DFT results

BaLaGa in P4/nmm
functional: r²SCAN
absorption cross section per particle volume (C_abs/V) for a small sphere immersed in water, 400 to 700 nm: 19 μm²/μm³
absorption cross section per particle volume (C_abs/V) for a small sphere immersed in water, 700 to 1350 nm: 5.3 μm²/μm³

cubic Fr₂KYbI₆ in Fm-3m, no. 225
functional: HSE
calculated band gap Eg: 1.63 eV

CuAgAl2 in P4/mmm
functional: r²SCAN
remark: metallic, and in good metals electrons carry most of the heat
bulk modulus divided by modulus of rigidity: 7.41
longitudinal wave speed cL: 4.52 km/s
transverse sound velocity: 1.53 km/s
Debye velocity: 1.74 km/s
Debye temperature: 211 K
theoretical minimum κL: 0.70 W/mK

rhombohedral Ra₂SbI in R-3m, no. 166
functional: r2SCAN+rVV10
Ra–Sb nearest-neighbor distance: 3.52 Å
Ra–I nearest-neighbor distance: 3.82 Å